First-principles data

tetragonal Sc-Ti-Al compound Sc$_{12}$TiAl$_3$ (space group P4/mmm), neutral Ti antisite on the Al site (site 2 of 2), 32-atom cell, chemical potentials of the pure elements by r2SCAN -> formation energy 1.83 eV
Mg3La4Ge (space group P4/mmm), Pb substituting for Mg (14-fold site), 1 in 12 by LDA -> N(E) within ~0.4 eV of E$_F$ 0.993 states/eV per atom
orthorhombic CNNbZr (space group Pmm2), substitutional O on the N site (next to 4 Nb and 2 Zr), site fraction 1/8 by r2SCAN -> unit cell dimension a 3.211 Å, cell length b 4.557 Å, length of lattice vector c 6.449 Å, average bond length at the dopant site (6 nearest neighbors) 2.406 Å, lattice volume change on a per-atom basis 0.597 %
tetragonal titanium ruthenium germanide (TiRu$_4$Ge$_3$) (space group I4/mmm) by PBEsol -> E$_f$ -0.49 eV/atom
monoclinic CdHK$_2$Sb(010) slab (space group P2$_1$/m), 4.8 Å slab by HSE06 -> E$_{vac}$ − E$_{VBM}$ 3.31 eV
orthorhombic lithium calcium antimonide (LiCaSb) (space group Pnma), (001)-oriented surface, 12.3 Å slab by WC -> E$_{vac}$ − E$_{VBM}$ 2.38 eV
orthorhombic Ca-La-Ir-Cu compound CaLaIrCu (space group Amm2) by HSE06 (remark: doubtful: it includes the strain energy of another functional's geometry) -> E$_f$ -0.43 eV/atom
orthorhombic Ir-Rh compound IrRh(110) slab (space group Pmmn), 6.6 Å slab by r2SCAN -> N(E) within ~0.2 eV of E$_F$ 1.316 states/eV per atom
orthorhombic titanium vanadium carbide (Ti$_3$VC$_3$) (space group Cmcm) by r2SCAN -> unit cell dimension a 8.277 Å, cell length b 8.652 Å, length of lattice vector c 4.354 Å, mass density 4.912 g/cm3, average nearest-neighbor distance ⟨d$_{NN}$⟩ 2.022 Å, minimum interatomic distance 1.953 Å
monoclinic scandium aluminum germanide (ScAlGe) (space group C2/m), (100)-oriented surface, 12.3 Å slab by HSE12+SOC -> vacuum work function 3.50 eV
orthorhombic hafnium molybdenum zirconium oxide (HfMoZr$_6$O$_{16}$) (space group I222) by SevenNet-l3i5 (machine-learned potential) -> ω$_{max}$(Γ) of the simulation cell 758.8 cm^-1, mixing energy relative to HfZr$_3$O$_8$ and MoZr$_3$O$_8$ in the C222 structure -1.214 meV atom⁻¹
trigonal zirconium palladium arsenide (ZrPdAs) (space group P31m), substitutional Ti on the Zr site, site fraction 1/9 by PBEsol -> N(E) within ~0.4 eV of E$_F$ 0.613 states/eV per atom
MgSnZn2O4 (space group Cm), (010) surface, 6.7 Å film by LDA -> E$_{vac}$ − E$_{VBM}$ 5.02 eV
tetragonal La-Rh-Bi compound La$_2$Rh$_2$Bi(100) slab (space group P4/mbm), 11.5 Å slab by PBEsol -> surface energy per unit area 1.09 J/m2
monoclinic AsGaIn$_5$P$_5$ (space group Cm), substitutional Te on the P site (site 5 of 5), site fraction 1/15 by r2SCAN -> unit cell dimension a 15.43 Å, cell length b 4.207 Å, length of lattice vector c 9.938 Å, average bond length at the dopant site (4 nearest neighbors) 2.827 Å, lattice volume change on a per-atom basis 2.695 %
tetragonal palladium silicide (Pd$_2$Si) (space group P4/nmm), substitutional Al on the Si site, site fraction 1/8 by LAK -> N(E) within ~0.4 eV of E$_F$ 0.148 states/eV per atom